First-principles data

Compound; Symmetry; Case; Method; Remark; Result
AuLi₂Sn; F4̄3m, cubic; r2SCAN-relaxed structure; LAK; -; "specific Sharvin conductance, (001) plane 0.626 ×10¹⁵ S/m²; specific Sharvin conductance, (110) plane 0.621 ×10¹⁵ S/m²; specific Sharvin conductance, (111) plane 0.635 ×10¹⁵ S/m²"
CsCu₄Se₃; P4/mmm, tetragonal; r2SCAN-relaxed structure; DFT-HSE06; -; "specific Sharvin conductance, (001) plane 0.0720 ×10¹⁵ S/m²; specific Sharvin conductance, (100) plane 0.274 ×10¹⁵ S/m²; specific Sharvin conductance, (110) plane 0.269 ×10¹⁵ S/m²; specific Sharvin conductance, (101) plane 0.261 ×10¹⁵ S/m²; specific Sharvin conductance, (111) plane 0.262 ×10¹⁵ S/m²"
Ge₂Ir₂La; P4/nmm, tetragonal; r2SCAN-relaxed structure; DFT-PBEsol; -; "specific Sharvin conductance, (001) plane 0.202 ×10¹⁵ S/m²; specific Sharvin conductance, (100) plane 0.559 ×10¹⁵ S/m²; specific Sharvin conductance, (110) plane 0.545 ×10¹⁵ S/m²; specific Sharvin conductance, (101) plane 0.531 ×10¹⁵ S/m²; specific Sharvin conductance, (111) plane 0.530 ×10¹⁵ S/m²"
Sn₅Sr₃; Cmcm, orthorhombic; structure optimized with r2SCAN, axes chosen so that c > a > b; DFT-PBEsol; -; "specific Sharvin conductance, (001) plane 0.259 ×10¹⁵ S/m²; specific Sharvin conductance, (100) plane 0.185 ×10¹⁵ S/m²; specific Sharvin conductance, (010) plane 0.246 ×10¹⁵ S/m²; specific Sharvin conductance, (110) plane 0.246 ×10¹⁵ S/m²; specific Sharvin conductance, (101) plane 0.217 ×10¹⁵ S/m²; specific Sharvin conductance, (011) plane 0.258 ×10¹⁵ S/m²"
Au₃Lu; Pmmn, orthorhombic; r2SCAN-optimized geometry with lattice parameters a < c < b; DFT-r2SCAN; -; "specific Sharvin conductance, (001) plane 0.415 ×10¹⁵ S/m²; specific Sharvin conductance, (100) plane 0.543 ×10¹⁵ S/m²; specific Sharvin conductance, (010) plane 0.571 ×10¹⁵ S/m²; specific Sharvin conductance, (110) plane 0.543 ×10¹⁵ S/m²; specific Sharvin conductance, (101) plane 0.506 ×10¹⁵ S/m²; specific Sharvin conductance, (011) plane 0.519 ×10¹⁵ S/m²"
211 MAX phase AlCV₂; -; r2SCAN-relaxed structure; LAK; -; "specific Sharvin conductance, (0001) plane 0.328 ×10¹⁵ S/m²; specific Sharvin conductance, (101̄0) plane 0.761 ×10¹⁵ S/m²; specific Sharvin conductance, (112̄0) plane 0.760 ×10¹⁵ S/m²; specific Sharvin conductance, (101̄1) plane 0.752 ×10¹⁵ S/m²"
BaIrGe3; I4mm; r2SCAN structure; DFT-HSE06; -; "specific Sharvin conductance, (001) plane 0.401 ×10¹⁵ S/m²; specific Sharvin conductance, (100) plane 0.313 ×10¹⁵ S/m²; specific Sharvin conductance, (110) plane 0.302 ×10¹⁵ S/m²; specific Sharvin conductance, (101) plane 0.343 ×10¹⁵ S/m²; specific Sharvin conductance, (111) plane 0.318 ×10¹⁵ S/m²"
Ni2SbTe2; P63/mmc; r2SCAN structure; DFT-PBEsol; without dispersion, so weakly bound layers or chains may lie too far apart; "specific Sharvin conductance, (0001) plane 0.241 ×10¹⁵ S/m²; specific Sharvin conductance, (101̄0) plane 0.474 ×10¹⁵ S/m²; specific Sharvin conductance, (112̄0) plane 0.469 ×10¹⁵ S/m²; specific Sharvin conductance, (101̄1) plane 0.468 ×10¹⁵ S/m²"
LaPtSn; P-62m; r2SCAN structure; DFT-r2SCAN; -; "specific Sharvin conductance, (0001) plane 0.220 ×10¹⁵ S/m²; specific Sharvin conductance, (101̄0) plane 0.103 ×10¹⁵ S/m²; specific Sharvin conductance, (112̄0) plane 0.106 ×10¹⁵ S/m²; specific Sharvin conductance, (101̄1) plane 0.204 ×10¹⁵ S/m²"
AgTe₃; Im3̄m, cubic; r2SCAN-relaxed structure; LAK; "without dispersion, so weakly bound layers or chains may lie too far apart; the lattice has imaginary phonons at 295 K in one or more functionals"; "specific Sharvin conductance, (001) plane 0.512 ×10¹⁵ S/m²; specific Sharvin conductance, (110) plane 0.609 ×10¹⁵ S/m²; specific Sharvin conductance, (111) plane 0.666 ×10¹⁵ S/m²"
BiPd₃; Pmma, orthorhombic; r2SCAN-optimized geometry, lattice parameters a > b > c; r²SCAN + SOC; -; "specific Sharvin conductance, (001) plane 0.447 ×10¹⁵ S/m²; specific Sharvin conductance, (100) plane 0.333 ×10¹⁵ S/m²; specific Sharvin conductance, (010) plane 0.296 ×10¹⁵ S/m²; specific Sharvin conductance, (110) plane 0.312 ×10¹⁵ S/m²; specific Sharvin conductance, (101) plane 0.437 ×10¹⁵ S/m²; specific Sharvin conductance, (011) plane 0.387 ×10¹⁵ S/m²"
Al₂BaSi₂; Pnma, orthorhombic; structure optimized with r2SCAN, axes chosen so that c > a > b; DFT-HSE06; its Fermi surface is small, so slight doping could change this greatly; "specific Sharvin conductance, (001) plane 0.0133 ×10¹⁵ S/m²; specific Sharvin conductance, (100) plane 0.0212 ×10¹⁵ S/m²; specific Sharvin conductance, (010) plane 0.0352 ×10¹⁵ S/m²; specific Sharvin conductance, (110) plane 0.0336 ×10¹⁵ S/m²; specific Sharvin conductance, (101) plane 0.0188 ×10¹⁵ S/m²; specific Sharvin conductance, (011) plane 0.0333 ×10¹⁵ S/m²"
9R Li; R3̄m, rhombohedral; -; DFT-r2SCAN; not checked against measurements; "specific Sharvin conductance, (0001) plane 0.784 ×10¹⁵ S/m²; specific Sharvin conductance, (101̄0) plane 0.761 ×10¹⁵ S/m²; specific Sharvin conductance, (112̄0) plane 0.783 ×10¹⁵ S/m²; specific Sharvin conductance, (101̄1) plane 0.760 ×10¹⁵ S/m²; orientation-averaged ballistic conductance per unit area 0.765 ×10¹⁵ S/m²"
NiTaTe₂; Pmna, orthorhombic; r2SCAN-optimized geometry, lattice parameters a > b > c; r²SCAN + SOC; without dispersion, so weakly bound layers or chains may lie too far apart; "specific Sharvin conductance, (001) plane 0.281 ×10¹⁵ S/m²; specific Sharvin conductance, (100) plane 0.107 ×10¹⁵ S/m²; specific Sharvin conductance, (010) plane 0.0782 ×10¹⁵ S/m²; specific Sharvin conductance, (110) plane 0.102 ×10¹⁵ S/m²; specific Sharvin conductance, (101) plane 0.238 ×10¹⁵ S/m²; specific Sharvin conductance, (011) plane 0.235 ×10¹⁵ S/m²"
Ga₃Pd₅; Pbam, orthorhombic; relaxed using the r2SCAN functional, c the shortest axis and b the longest; DFT-HSE06; -; specific Sharvin conductance, (111) plane 0.442 ×10¹⁵ S/m²
Pd₃S₄Y; Pm3̄n, cubic; r2SCAN-relaxed structure; DFT-PBEsol; -; "specific Sharvin conductance, (001) plane 0.264 ×10¹⁵ S/m²; specific Sharvin conductance, (110) plane 0.289 ×10¹⁵ S/m²; specific Sharvin conductance, (111) plane 0.304 ×10¹⁵ S/m²"
B33 AlZr; -; -; DFT-r2SCAN; not checked against measurements; "specific Sharvin conductance, (111) plane 0.698 ×10¹⁵ S/m²; orientation-averaged ballistic conductance per unit area 0.574 ×10¹⁵ S/m²"
BiPd; P6₃/mmc, hexagonal; r2SCAN-relaxed structure; DFT-r2SCAN; -; "specific Sharvin conductance, (0001) plane 0.699 ×10¹⁵ S/m²; specific Sharvin conductance, (101̄0) plane 0.737 ×10¹⁵ S/m²; specific Sharvin conductance, (112̄0) plane 0.762 ×10¹⁵ S/m²; specific Sharvin conductance, (101̄1) plane 0.717 ×10¹⁵ S/m²"
hcp Ru; P63/mmc; r2SCAN structure; DFT-PBEsol; -; "specific Sharvin conductance, (0001) plane 1.67 ×10¹⁵ S/m²; specific Sharvin conductance, (101̄0) plane 1.41 ×10¹⁵ S/m²; specific Sharvin conductance, (112̄0) plane 1.47 ×10¹⁵ S/m²; specific Sharvin conductance, (101̄1) plane 1.62 ×10¹⁵ S/m²"
D019 MoRh3; P63/mmc; -; LAK; not checked against measurements; "specific Sharvin conductance, (0001) plane 0.869 ×10¹⁵ S/m²; specific Sharvin conductance, (101̄0) plane 0.748 ×10¹⁵ S/m²; specific Sharvin conductance, (112̄0) plane 0.753 ×10¹⁵ S/m²; specific Sharvin conductance, (101̄1) plane 0.887 ×10¹⁵ S/m²; orientation-averaged ballistic conductance per unit area 0.836 ×10¹⁵ S/m²"
In₂Zr; I4₁/amd, tetragonal; r2SCAN-relaxed structure; LAK; -; "specific Sharvin conductance, (001) plane 0.250 ×10¹⁵ S/m²; specific Sharvin conductance, (100) plane 0.324 ×10¹⁵ S/m²; specific Sharvin conductance, (110) plane 0.328 ×10¹⁵ S/m²; specific Sharvin conductance, (101) plane 0.322 ×10¹⁵ S/m²; specific Sharvin conductance, (111) plane 0.327 ×10¹⁵ S/m²"
Ni2Ta9S6; P-62m; r2SCAN structure; LAK; -; "specific Sharvin conductance, (0001) plane 0.228 ×10¹⁵ S/m²; specific Sharvin conductance, (101̄0) plane 0.0675 ×10¹⁵ S/m²; specific Sharvin conductance, (112̄0) plane 0.0683 ×10¹⁵ S/m²; specific Sharvin conductance, (101̄1) plane 0.217 ×10¹⁵ S/m²"
AgAuCd₂; Fm3̄m, cubic; r2SCAN-relaxed structure; LAK; the lattice has imaginary phonons at 295 K in one or more functionals; "specific Sharvin conductance, (001) plane 0.773 ×10¹⁵ S/m²; specific Sharvin conductance, (110) plane 0.758 ×10¹⁵ S/m²; specific Sharvin conductance, (111) plane 0.787 ×10¹⁵ S/m²"
ScZn₁₂; I4/mmm, tetragonal; r2SCAN-relaxed structure; DFT-HSE06; -; "specific Sharvin conductance, (001) plane 0.605 ×10¹⁵ S/m²; specific Sharvin conductance, (100) plane 0.387 ×10¹⁵ S/m²; specific Sharvin conductance, (110) plane 0.407 ×10¹⁵ S/m²; specific Sharvin conductance, (101) plane 0.559 ×10¹⁵ S/m²; specific Sharvin conductance, (111) plane 0.531 ×10¹⁵ S/m²"